crystal & case & theory & remark & result \\
\hline
Rh(acac)2(ads) on Rh(111) at a precoverage of 15.9 Si nm⁻² & 1.57 nm² cell, acac: acetylacetonate & rev-vdW-DF2 & - & shortest bond from adsorbate Rh to surface Si 2.23 Å; shortest bond from adsorbate C to surface Si 1.96 Å; shortest bond from adsorbate O to surface Si 1.69 Å; longest C-C bond length within the adsorbate 1.55 Å; longest Rh-O bond length within the adsorbate 2.22 Å; longest C-O bond length within the adsorbate 1.43 Å \\
a-HfO₂ slab with 6.7 surface OH per nm² & HfCl4 adsorbed on a full inhibitor layer of benzenethiol (bound by PhSH + OH* → C6H5S* + H2O; 4.2 per nm²), slab cell with a surface area of 1.19 nm² & ωB97M-V//r2SCAN+rVV10 & not checked against measurements; includes a rearrangement of the surface; one patch of a glass that a learned potential made & molecular adsorption energy (negative if bound) -0.82 eV \\
substitutional N on the O site in amorphous Ga-Zn-O (Ga:Zn = 1:1) & charge +1, as N bonded to an O, with O bonded to Ga at 1.98 Å, Zn at 2.03 Å, and N bonded to Ga at 1.89 Å, Zn at 2.03 Å, Zn at 2.11 Å & r2SCAN meta-GGA & a learned potential made the glass & O-N bond length 1.560 Å; highest harmonic wavenumber of the defect's atoms, with the host held 715 cm-1; Bader charge of that O -0.90 e; Bader charge of that N -0.96 e \\
ligand-dissociation step Ir(cyclo[CCH₂CH₂CHCHCH₂CH₂CH])* ⟶ Ir* + cyclo[CCH₂CH₂CHCHCH₂CH₂CH]* at the Ir(111) surface & - & harmonic transition-state theory on rev-vdW-DF2 & this method missed its lab check on barriers; the barrier may be too low, as DFT didn't follow the whole path; a much lower path may exist; DFT didn't follow the whole path & log10 of the forward rate constant in s⁻¹ (200 °C) -5.1; log10 of the forward rate constant in s⁻¹ (300 °C) -1.8; log10 of the forward rate constant in s⁻¹ (400 °C) 0.5; log10 of the backward rate constant in s⁻¹ (300 °C, per site at unit coverages) 7.9 \\
one F atom on free-standing monolayer 1H-MoS2 with O in place of one S of the upper face & where it lands from above & HSE06-D3(BJ) on r2SCAN+rVV10 geometries & - & net spin moment 1 μB; calculated gap between the filled and empty levels at Γ (in a periodic sheet of 81 atoms) 1.42 eV \\
slab model of the tetragonal ZrO₂ (100) surface (P42/nmc, free-standing, 8 cation layers) & planes indexed in a 3.6 × 3.6 × 5.2 Å lattice, strained by +1.5% along both in-plane axes, bare surfaces & r2SCAN on r2SCAN+rVV10 geometries & not checked against measurements; it may have no barrier to the lower form; only metastable & surface energy (mean of both faces, relative to the equally strained crystal) 1.7 J/m2; energy relative to the bulk monoclinic (P21/c) phase without strain 595.4 meV per cation; magnitude of the difference between its faces' vacuum levels 0.00 eV \\
As_2O≡Ga• centre near the interface of Al₂O₃ on cation-terminated In₀.₅Ga₀.₅As(001) & 0.5 Å into the In0.5Ga0.5As from interface 1, the upper cation-terminated (001) face of In0.5Ga0.5As against Al2O3, total charge 0, reaction: Ga• + H2 → Ga-H + H & RPBE + transition-state theory with a kT/h prefactor & one path at one site in one model; the released atom ends up bonded, not free; not checked against measurements & log10 of the zero-point-corrected forward rate per second (at 125 °C) 2.1; log10 of the zero-point-corrected forward rate per second (at 400 °C) 6.8 \\
Si(111):H & reaction GeH4(g) + H* → GeH3* + H2(g) (exchange with a surface group; the molecule's Ge atom gives one of its own H atoms to the leaving group, and takes the surface's) at a surface Si atom, lateral cell area of 1.15 nm² & RPBE//r2SCAN+rVV10 & not checked against measurements & adsorption energy before reaction (negative if bound) 0.09 eV; reaction energy (from the separated reactants to the separated products) -0.06 eV; reaction energy (from the separated reactants to the adsorbed products, before desorption) -0.06 eV; desorption energy of the gaseous product 0.00 eV \\
perovskite phase of SrTiO₃ & (111) film clamped to the lattice of SrMoO3, space group Cc, pseudocubic axes a ≤ b ≤ c & r2SCAN+rVV10 & not checked against measurements; functionals give different space groups; the cell is polar, so this may be a frozen ferroelectric's response; omits the quantum motion that keeps real SrTiO3 non-polar & ionic polarization from formal charges 18.4 μC/cm² \\
a-InGaZnO (In:Ga:Zn = 4:1:1) & In atom (bonded to 6 O at 2.10 to 2.53 Å), undefected host, quenched structure no. 4 & HSE06 on r2SCAN geometries & such values missed their lab check, which had only other elements; a learned potential made the glass & quadrupole coupling C_Q of ¹¹⁵In -110 MHz \\
dried non-crystalline SiO₂ with strained, surface-exposed Si and free OH at an areal density of 1.4 nm⁻² & N atom (in C2H6N; bonded to 2 C, and to Si of the surface) of reacted ZrCp(NMe2)3 (split into C9H17N2Zr (on O) and C2H6N (on Si)), adsorbed at a surface density of 0.69 × 10¹⁴ per cm² & PBEsol ΔSCF on r2SCAN+rVV10 geometries & not checked against measurements; one small patch, and a learned potential made the glass; the surface is metastable, as it has a lower form; other products may be lower & core-level N 1s binding-energy shift (relative to N bonded to 2 C and Zr in gaseous ZrCp(NMe2)3) 1.20 eV \\
subsurface O interstitial at the Si-terminated NbSi₂(101̄2) surface & 5 O* per cell, areal density 4.9 nm⁻², weakest-binding one moved to its minimum-energy site 2.15–4.3 Å under the surface, other O* staying adsorbed & r2SCAN+rVV10 on rescaled rev-vdW-DF2 geometries & the same calculation in rev-vdW-DF2 missed its lab check on pure metals & energy relative to O on the surface 3.21 eV \\